At the r²SCAN level, NaCl-type ScO (non-spin-polarized) shows a crystallographic density D<sub>x</sub> of 4.61 g cm⁻³, a crystal binding energy relative to isolated atoms of 6.55 eV atom⁻¹ and a density of states at the Fermi energy of 0.453 per eV per atom.